Calculated properties

crystal  functional  remark  result  experimental value
Ti3B4(001) (Immm) deposited on HfO2(111) (Fm-3m)  r2SCAN+rVV10  this method failed a lab check: work of separation  W_sep 2.07 J m⁻²  -
La0.5Y0.5ScO3/AgNbO3 heterojunction grown on SrTiO3(001)  a dielectric-dependent hybrid + SOC  -  valence band step from the second layer to the first layer -0.881 eV; computed E_g(first layer) 6.366 eV; computed E_g(second layer) 2.178 eV  -
ZrN(100) (Fm-3m) deposited on Rh2P(111) (Fm-3m)  r2SCAN+rVV10  -  W_sep 2.75 J m⁻²; closest atomic contact across the interface 2.10 angstrom; interfacial contact potential -2.46 eV  -
Si2N2O(110) (Cmc2_1) deposited on NiSi(001) (Pnma)  r2SCAN+rVV10  this method missed its lab check  out-of-plane static permittivity of the film's bulk crystal 5.92; optical permittivity ε_opt of the film material (bulk crystal, along the film normal) 3.20  -
GaP/AlP on AlP(001)  HSE06 + SOC  -  conduction band step from the first layer to the second layer -0.531 eV; valence band step from the second layer to the first layer 0.632 eV; computed E_g(first layer) 2.149 eV; computed E_g(second layer) 2.250 eV  the interface of AlP with GaP (zincblende): valence band offset = 0.55 eV (GaP's edge is the higher)
bilayer Zr5P2S4  r2SCAN+rVV10  -  interfacial normal stiffness 57.5 GPa/nm; shear stiffness 16.3 GPa/nm; vdW gap between facing atomic planes 2.928 angstrom  -
amorphous Zn0.7Al0.3O1.15 on GaN  r2SCAN  a learned potential made the glass  insulator density 4.321 g cm⁻³; ion-clamped dielectric constant of the insulator 3.267  -
a-La0.5Mg0.5O0.91N0.23 on top of GaN  dielectric-dependent PBE0  a learned potential made the glass  computed insulator band gap 3.403 eV  -